According to r²SCAN with HSE06 band edges, a Cr interstitial defect (Crᵢ) in alpha-alumina (space group R3̄c) (dopant-favourable growth limit, μ_Cr − μ_Cr(elemental) = 0 eV) (remark: a lower state may be missing; not checked against measurements) has a formation energy E_f of the defect with charge +2 for a Fermi level at the top of the valence band of -3.06 eV, a formation energy E_f of the defect with charge +1 for a Fermi level at the top of the valence band of 2.74 eV, a formation energy E_f of the defect with charge 0 for a Fermi level at the top of the valence band of 9.77 eV and a formation energy for EF in the middle of the band gap of 5.05 eV.
According to r²SCAN with HSE06 band edges, a W interstitial defect (Wᵢ) in ordered Ge₀.₂₅Si₀.₇₅ (space group P4̄m2) (ordered alloy, under the most favorable growth conditions for the defect, Δμ_W = -0.93 eV relative to the elemental phase) (remark: a lower state may be missing; not checked against measurements) has a formation energy E_f of the defect with charge 0 for a Fermi level at the top of the valence band of 4.46 eV and a formation energy for EF in the middle of the band gap of 4.46 eV.
According to r²SCAN with HSE06 band edges + a polaron self-interaction correction, Zn on the Al site (Zn_Al) in yttrium aluminum garnet (YAG) (24d Wyckoff site, 4 O neighbors at an average of 1.77 Å, most favourable growth conditions, Δμ_Zn = -2.19 eV and Δμ_Al = -6.85 eV relative to the elemental phases) (remark: not checked against measurements) has a formation energy E_f of the defect with charge 0 for a Fermi level at the top of the valence band of 1.67 eV.
At the r²SCAN with HSE06 band edges level, an Al interstitial defect (Alᵢ) in diamond (carbon) (dopant-favourable growth limit, μ_Al − μ_Al(elemental) = -0.47 eV) (remark: a lower state may be missing; not converged with the cell's size; not checked against measurements) shows a formation energy E_f of the defect with charge -1 for a Fermi level at the top of the valence band of 20.72 eV, a formation energy E_f of the defect with charge -2 for a Fermi level at the top of the valence band of 25.29 eV and a formation energy for EF in the middle of the band gap of 18.07 eV.
At the r²SCAN+rVV10 with HSE06 band edges level, Cr on the B site (Cr_B) in h-boron nitride (at the chemical-potential limit giving the lowest formation energy, Δμ(Cr) = -0.85 eV, Δμ(B) = -1.77 eV (elemental references)) (remark: not converged with the cell's size; not checked against measurements) shows a formation energy E_f of the defect with charge +1 for a Fermi level at the top of the valence band of 1.63 eV, a formation energy E_f of the defect with charge 0 for a Fermi level at the top of the valence band of 3.84 eV, a formation energy E_f of the defect with charge -1 for a Fermi level at the top of the valence band of 8.25 eV, a formation energy E_f of the defect with charge -2 for a Fermi level at the top of the valence band of 13.76 eV and a formation energy for EF in the middle of the band gap of 3.84 eV.
At the r²SCAN+rVV10 with HSE06 band edges + a hydrogenic model with r²SCAN's band mass level, Mg on the Al site (Mg_Al) in AlSb (aluminum antimonide) (at the chemical-potential limit giving the lowest formation energy, Δμ(Mg) = -0.82 eV, Δμ(Al) = -0.48 eV (elemental references)) (remark: not checked against measurements) shows a formation energy E_f of the defect with charge 0 for a Fermi level at the top of the valence band of 1.12 eV.
At the r²SCAN with HSE06 band edges level, a Ru interstitial defect (Ruᵢ) in zincblende Ge₀.₅Si₀.₅ (space group F4̄3m) (dopant-favourable growth limit, μ_Ru − μ_Ru(elemental) = -1.7 eV) (remark: a lower state may be missing; not checked against measurements) shows a formation energy E_f of the defect with charge +1 for a Fermi level at the top of the valence band of 3.53 eV, a formation energy E_f of the defect with charge 0 for a Fermi level at the top of the valence band of 3.69 eV, a formation energy E_f of the defect with charge -1 for a Fermi level at the top of the valence band of 4.79 eV, a formation energy E_f of the defect with charge -2 for a Fermi level at the top of the valence band of 6.18 eV and a formation energy for EF in the middle of the band gap of 3.69 eV.
According to r²SCAN with HSE06 band edges + a polaron self-interaction correction, Ba on the Y site (Ba_Y) in C-type yttrium oxide (Wyckoff 8a site with 6 O neighbours, mean distance 2.28 Å, under the most favourable growth conditions, Δμ_Ba = -4.62 eV and Δμ_Y = -8.04 eV relative to the elemental phases) (remark: not converged with the cell's size; not checked against measurements) has a formation energy E_f of the defect with charge 0 for a Fermi level at the top of the valence band of 2.36 eV.
According to r²SCAN+rVV10 with HSE06 band edges, Fe on the Sn site (Fe_Sn) in alpha-tin monoxide (space group P4/nmm) (at the chemical-potential limit giving the lowest formation energy, Δμ(Fe) = -0.03 eV, Δμ(Sn) = 0 eV (elemental references)) (remark: an unsure finite-size correction; not checked against measurements) has a formation energy E_f of the defect with charge +1 for a Fermi level at the top of the valence band of 1.38 eV, a formation energy E_f of the defect with charge 0 for a Fermi level at the top of the valence band of 0.77 eV and a formation energy for EF in the middle of the band gap of 0.77 eV.
According to r²SCAN with HSE06 band edges, interstitial P in ferroelectric LiTaO3 (space group R3c) (in the growth that favours it most, with chemical potentials relative to the elements of -0.16 eV for P) (remark: a lower state may be missing; not checked against measurements) has a formation energy E_f of the defect with charge +4 for a Fermi level at the top of the valence band of -9.98 eV, a formation energy E_f of the defect with charge +3 for a Fermi level at the top of the valence band of -7.43 eV, a formation energy E_f of the defect with charge +1 for a Fermi level at the top of the valence band of 1.35 eV, a formation energy E_f of the defect with charge 0 for a Fermi level at the top of the valence band of 5.91 eV, a formation energy E_f of the defect with charge -1 for a Fermi level at the top of the valence band of 9.41 eV and a formation energy E_f of the defect with charge -2 for a Fermi level at the top of the valence band of 14.66 eV.
According to HSE06, an As interstitial defect (Asᵢ) in monoclinic gallium oxide (Δμi = 0 for all elements, relative to the elemental phases) (remark: a lower state may be missing; an unsure finite-size correction; not checked against measurements) has a formation energy E_f of the defect with charge +5 for a Fermi level at the top of the valence band of -7.22 eV.
According to r²SCAN with HSE06 band edges, Na on the Al site (Na_Al) in zincblende aluminum phosphide (space group F4̄3m) (at the chemical-potential limit giving the lowest formation energy, Δμ(Na) = -0.71 eV, Δμ(Al) = -1.18 eV (elemental references)) (remark: not checked against measurements) has a formation energy E_f of the defect with charge +2 for a Fermi level at the top of the valence band of 3.31 eV and a formation energy E_f of the defect with charge -2 for a Fermi level at the top of the valence band of 5.53 eV.
According to r²SCAN with HSE06 band edges, Sb on the Se site (Sb_Se) in ordered ZnSe₀.₂₅S₀.₇₅ (space group P4̄3m) (ordered alloy, under the most favorable growth conditions for the defect, Δμ_Sb = -0.15 eV and Δμ_Se = -1.7 eV relative to the elemental phases) (remark: an unsure finite-size correction; not checked against measurements) has a formation energy E_f of the defect with charge +5 for a Fermi level at the top of the valence band of 0.75 eV, a formation energy E_f of the defect with charge +4 for a Fermi level at the top of the valence band of 0.96 eV and a formation energy E_f of the defect with charge +3 for a Fermi level at the top of the valence band of 1.08 eV.
According to r²SCAN+rVV10 with HSE06 band edges, interstitial Ru in As2Se3 (space group C2/m) (in the growth that favours it most, with chemical potentials relative to the elements of -1.42 eV for Ru) (remark: a lower state may be missing; the defect may not keep this charge in a larger cell; not checked against measurements) has a formation energy E_f of the defect with charge +4 for a Fermi level at the top of the valence band of 1.28 eV.
At the r²SCAN with HSE06 band edges level, Y on the Hf site (Y_Hf) in zircon-type hafnium silicate (at the chemical-potential limit giving the lowest formation energy, Δμ(Y) = -8.58 eV, Δμ(Hf) = -9.45 eV (elemental references)) (remark: not checked against measurements) shows a formation energy E_f of the defect with charge +1 for a Fermi level at the top of the valence band of 2.56 eV, a formation energy E_f of the defect with charge -1 for a Fermi level at the top of the valence band of 3.02 eV and a formation energy for EF in the middle of the band gap of -0.60 eV.
At the r²SCAN with HSE06 band edges level, Sc on the Al site (Sc_Al) in CuAu-ordered Ga₀.₅Al₀.₅As (ordered alloy, under the most favorable growth conditions for the defect, Δμ_Sc = -2.29 eV and Δμ_Al = -0.34 eV relative to the elemental phases) (remark: not checked against measurements) shows a formation energy E_f of the defect with charge 0 for a Fermi level at the top of the valence band of 1.58 eV and a formation energy for EF in the middle of the band gap of 1.58 eV.
According to r²SCAN with HSE06 band edges, Co on the Ba site (Co_Ba) in tetragonal barium titanate (at the chemical-potential limit giving the lowest formation energy, Δμ(Co) = 0 eV, Δμ(Ba) = -4.45 eV (elemental references)) (remark: the perfect host is probably unstable at 0 K; not checked against measurements) has a formation energy E_f of the defect with charge +2 for a Fermi level at the top of the valence band of -1.22 eV, a formation energy E_f of the defect with charge +1 for a Fermi level at the top of the valence band of -0.68 eV, a formation energy E_f of the defect with charge 0 for a Fermi level at the top of the valence band of 1.22 eV, a formation energy E_f of the defect with charge -1 for a Fermi level at the top of the valence band of 4.54 eV and a formation energy for EF in the middle of the band gap of 0.98 eV.
At the r²SCAN with HSE06 band edges level, Ru on the Be site (Ru_Be) in bromellite (beryllium oxide) (at the chemical-potential limit giving the lowest formation energy, Δμ(Ru) = 0 eV, Δμ(Be) = -4.16 eV (elemental references)) (remark: not converged with the cell's size; an unsure finite-size correction; not checked against measurements) shows a formation energy E_f of the defect with charge +3 for a Fermi level at the top of the valence band of -1.73 eV, a formation energy E_f of the defect with charge +2 for a Fermi level at the top of the valence band of -1.16 eV, a formation energy E_f of the defect with charge -3 for a Fermi level at the top of the valence band of 27.05 eV and a formation energy E_f of the defect with charge -4 for a Fermi level at the top of the valence band of 35.88 eV.
At the r²SCAN+rVV10 with HSE06 band edges level, interstitial Ti in 2H-MoS2 (space group P63/mmc) (in the growth that favours it most, with chemical potentials relative to the elements of -1.96 eV for Ti) (remark: a lower state may be missing; the defect may not keep this charge in a larger cell; an unsure finite-size correction; not checked against measurements) shows a formation energy E_f of the defect with charge +4 for a Fermi level at the top of the valence band of 0.99 eV.
According to r²SCAN with HSE06 band edges, Ru on the Hf site (Ru_Hf) in monoclinic hafnium oxide (at the chemical-potential limit giving the lowest formation energy, Δμ(Ru) = 0 eV, Δμ(Hf) = -7.82 eV (elemental references)) (remark: not checked against measurements) has a formation energy E_f of the defect with charge -4 for a Fermi level at the top of the valence band of 18.37 eV and a formation energy for EF in the middle of the band gap of 1.48 eV.
At the r²SCAN with HSE06 band edges + a hydrogenic model with r²SCAN's band mass level, La on the Zn site (La_Zn) in ZnO (zinc oxide) (at the chemical-potential limit giving the lowest formation energy, Δμ(La) = -4.26 eV, Δμ(Zn) = 0 eV (elemental references)) (remark: not converged with the cell's size; not checked against measurements) shows a formation energy E_f of the defect with charge 0 for a Fermi level at the top of the valence band of 1.20 eV.
According to r²SCAN+rVV10 with HSE06 band edges + a polaron self-interaction correction, Ru on In's site in In3AlAs4 (space group P-43m) (an ordered alloy, in the growth that favours it most, with chemical potentials relative to the elements of -0.63 eV for Ru and -0.34 eV for In) (remark: not checked against measurements) has a formation energy E_f of the defect with charge 0 for a Fermi level at the top of the valence band of 2.68 eV.
At the r²SCAN with HSE06 band edges level, Cl on Ge's site in diamond-cubic Ge (space group Fd-3m) (in the growth that favours it most, with chemical potentials relative to the elements of -1.37 eV for Cl and 0 eV for Ge) (remark: an unsure finite-size correction; not checked against measurements) shows a formation energy E_f of the defect with charge +1 for a Fermi level at the top of the valence band of 3.32 eV, a formation energy E_f of the defect with charge 0 for a Fermi level at the top of the valence band of 3.57 eV and a formation energy for EF in the middle of the band gap of 3.57 eV.
At the r²SCAN with HSE06 band edges level, a Na interstitial defect (Naᵢ) in 4H-silicon carbide (dopant-favourable growth limit, μ_Na − μ_Na(elemental) = 0 eV) (remark: a lower state may be missing; not checked against measurements) shows a formation energy E_f of the defect with charge +1 for a Fermi level at the top of the valence band of 3.91 eV and a formation energy for EF in the middle of the band gap of 5.48 eV.